Simulation summary

HgAlNO (Pmma, orthorhombic)
functional: LAK
hole mass (harmonic mean over directions): 1.244 m_e